Calculated properties

According to DFT-r2SCAN, an O atom (bonded to 2 In, 1 Ga and 1 Zn; to 1 In, 1 Ga and 2 Zn without the defect; 3.54 Å from the defect) at an O vacancy (charge +2; the missing O was bonded to 2 In and 2 Zn; nearest metals In at 2.2 Å, In at 2.4 Å, Zn at 2.7 Å, Zn at 2.9 Å and Zn at 3.1 Å) in amorphous InGaZnO4 (cooled at 270 K/ps) (remark: such values missed their lab check; a learned potential made the glass) has a ¹⁷O NMR quadrupolar coupling parameter C_Q of -2.17 MHz and a quadrupolar asymmetry of 0.31.